Within rVV10, Ti3S4Se2 [Cm] is found to have a density of states within about 0.2 eV of the Fermi energy of 0.230 states/eV per atom, a polycrystalline shear modulus in the Voigt-Reuss-Hill approximation of 24.64 GPa, a VRH-averaged elastic modulus E of 61.28 GPa and a ν_VRH of 0.243.

Within DFT-PBEsol, tetragonal AgCuSb₂S₄ [#121] is found to have a density of states within about 0.2 eV of the Fermi energy of 0.267 states/eV per atom.

orthorhombic Zr₄RhCu [#65] was studied in HISS, where its density of states within about 0.2 eV of the Fermi energy equals 0.433 states/eV per atom.

tetragonal Mo₃W₂Ru [#123] was studied in SOGGA11, where its density of states within about 0.2 eV of the Fermi energy equals 0.984 states/eV per atom.

orthorhombic TiCu₄Al [#65] was studied in optB86b-vdW, where its density of states within about 0.2 eV of the Fermi energy equals 0.312 states/eV per atom.

Within vdW-DF-cx, cubic BaCaZnIn [#216] is found to have a density of states within about 0.2 eV of the Fermi energy of 0.760 states/eV per atom and a mean Fermi speed of 4.292 10⁵ m/s.

Within DFT-PBEsol, hexagonal CdMoN₂ [#186] is found to have a density of states within about 0.2 eV of the Fermi energy of 0.150 states/eV per atom, a polycrystalline shear modulus in the Voigt-Reuss-Hill approximation of 90.91 GPa, a VRH-averaged elastic modulus E of 237.1 GPa, a C11 of 398.3 GPa, a C12 of 139.1 GPa and a C13 of 83.63 GPa.

Within DFT-HSE06, orthorhombic TiZr₂Pt [#40] (in the TiNb₂Pt lattice) is found to have a density of states within about 0.2 eV of the Fermi energy of 0.695 states/eV per atom.

orthorhombic Sc₃NiCu₂ [#65] (-3% (001) biaxial strain) was studied in vdW-DF3-opt2, where its density of states within about 0.2 eV of the Fermi energy equals 0.693 states/eV per atom.

MoAgCu2 [Pmm2] was studied in r²SCAN+SOC, where its density of states within about 0.2 eV of the Fermi energy equals 0.703 states/eV per atom and its mean Fermi speed equals 3.070 10⁵ m/s.

Within DFT-HSE06, Ti2HfBi [P4/mmm] is found to have a density of states within about 0.2 eV of the Fermi energy of 0.626 states/eV per atom, a mean Fermi speed of 3.362 10⁵ m/s, a polycrystalline shear modulus in the Voigt-Reuss-Hill approximation of 59.53 GPa, a VRH-averaged elastic modulus E of 153.0 GPa, a C11 of 163.2 GPa and a C12 of 125.1 GPa.

Within WC, cubic MgRhNiIn [#216] is found to have a density of states within about 0.2 eV of the Fermi energy of 0.565 states/eV per atom and a mean Fermi speed of 4.485 10⁵ m/s.

HfScB4 [P6/mmm] was studied in DFT-r2SCAN, where its density of states within about 0.2 eV of the Fermi energy equals 0.209 states/eV per atom, its intraband plasma frequency ωp (isotropic average) equals 5.530 eV, its in-plane Drude plasma frequency equals 5.550 eV, its ħω_p,c equals 5.489 eV, its mean ρ0 × λ over crystal directions equals 12.03 10⁻¹⁶ Ω m² and its in-plane ρ0 × λ (⊥ c) equals 11.68 10⁻¹⁶ Ω m².

Within DFT-r2SCAN, tetragonal Zr₂As [#139] (+2% [001] uniaxial strain) is found to have a density of states within about 0.2 eV of the Fermi energy of 0.556 states/eV per atom, an E(ε) − E(0) of 4.706 meV atom⁻¹ and a longitudinal stress in uniaxial tension (+) or compression (−) of 3.792 GPa.

Within r²SCAN+D3(BJ)-ATM, orthorhombic ScRhPdCu [#47] is found to have a density of states within about 0.2 eV of the Fermi energy of 0.487 states/eV per atom and a mean Fermi speed of 4.636 10⁵ m/s.

Within DFT-HSE06, h-TiAl₂ (+6.75% shear, axes [100] and [001]) is found to have a density of states within about 0.2 eV of the Fermi energy of 0.287 states/eV per atom, an E(ε) − E(0) of 22.77 meV atom⁻¹ and a shear stress τ of 6.974 GPa.

cubic W₃Ir [#223] (in the Cr₃Ir lattice) was studied in DFT-HSE06, where its density of states within about 0.2 eV of the Fermi energy equals 0.593 states/eV per atom.

tetragonal CuPd₃ [#139] was studied in DFT-HSE06, where its density of states within about 0.2 eV of the Fermi energy equals 0.729 states/eV per atom and its mean Fermi speed equals 4.064 10⁵ m/s.

Within DFT-PBEsol, tetragonal ScRuGa₅ [#123] is found to have a density of states within about 0.2 eV of the Fermi energy of 0.349 states/eV per atom, a polycrystalline shear modulus in the Voigt-Reuss-Hill approximation of 49.51 GPa, a VRH-averaged elastic modulus E of 128.3 GPa, a C11 of 185.1 GPa, a C12 of 34.84 GPa and a C13 of 85.17 GPa.

Within DFT-r2SCAN, NbWMo2 [P4/mmm] is found to have a density of states within about 0.2 eV of the Fermi energy of 0.458 states/eV per atom, a mean Fermi speed of 7.518 10⁵ m/s, a polycrystalline shear modulus in the Voigt-Reuss-Hill approximation of 115.6 GPa, a VRH-averaged elastic modulus E of 302.1 GPa, a C11 of 407.7 GPa and a C12 of 218.7 GPa.

Within DFT-PBEsol, PtCuPTe2 [Cmc21] is found to have a density of states within about 0.2 eV of the Fermi energy of 0.227 states/eV per atom.

Within DFT-PBEsol, HfSi [Cmcm] (on the lattice of TiSi) is found to have a density of states within about 0.2 eV of the Fermi energy of 0.222 states/eV per atom, a mean Fermi speed of 6.039 10⁵ m/s, an intraband plasma frequency ωp (isotropic average) of 4.339 eV and a mean ρ0 × λ over crystal directions of 19.39 10⁻¹⁶ Ω m².

orthorhombic La₂Pt₂Al [#71] was studied in AM05, where its density of states within about 0.2 eV of the Fermi energy equals 0.751 states/eV per atom.

Within DFT-r2SCAN, trigonal HfMo₂Si₂C₅ [#156] (in the TiMo₂Si₂C₅ lattice) is found to have a density of states within about 0.2 eV of the Fermi energy of 0.336 states/eV per atom.